Simulation summary

Rh2CrGe in I4/mmm by r2SCAN -> L* 83, CIE a* -3, CIELAB b* 2, C*_ab 4
YTa2N4 in Cmcm, #63 by r2SCAN -> L* 61, CIE a* -3, CIELAB b* -2, C*_ab 4
Nb3In in P4/mmm, #123 by r2SCAN -> L* 82, CIE a* -3, CIELAB b* 6, C*_ab 7
Ti6FeRh in I4/mmm, #139 by r2SCAN -> L* 80, CIE a* 1, CIELAB b* 4, C*_ab 4
BaPt2Zn3 in Cmcm, #63 by r2SCAN -> L* 81, CIE a* -1, CIELAB b* 7, C*_ab 7
Ti3MoIr2 in P4/mmm, #123 by r2SCAN -> L* 80, CIE a* 2, CIELAB b* 4, C*_ab 4
Ca2Ni3B6 in Cmmm, #65 by r2SCAN -> L* 79, CIE a* -2, CIELAB b* 6, C*_ab 6
Ni8Al2Si in C2/m, #12 by r2SCAN -> L* 81, CIE a* 0.00, CIELAB b* 6, C*_ab 6
Zr3NiAl2N in Fd-3m by r2SCAN -> L* 77, CIE a* -4, CIELAB b* 11, C*_ab 12
NiPtZnIn in F-43m, #216 by r2SCAN -> L* 76, CIE a* -9, CIELAB b* 2, C*_ab 9
Mg5Ga2Sn2 in Cmce, #64 by r2SCAN -> L* 90, CIE a* 0.00, CIELAB b* 2, C*_ab 2
Pt3ZnB in R-3m by r2SCAN -> L* 81, CIE a* 0.00, CIELAB b* 0.00, C*_ab 0.00